Computed values

Formula, Space group, Functional, Result
Heusler AlZrPd2, Fm-3m, DFT-r2SCAN, volume 17 Å³/atom
HfBaGe3O9, P321, DFT-HSE06, calculated least direct gap 3.77 eV; calculated band gap with spin-orbit coupling 3.71 eV